First-principles data

1. HfZrO4 (Pc), +2% biaxial strain in the (010) plane: PET-OMat-S (machine-learned potential) E_strain 12.27 meV per atom, avg. in-plane stress (+ = tension) 8.552 GPa